First-principles data

Task: estimate the DFT-r2SCAN result for ScNb3O6 (space group #193).
Answer: shear modulus 122 GPa and Young's modulus 297 GPa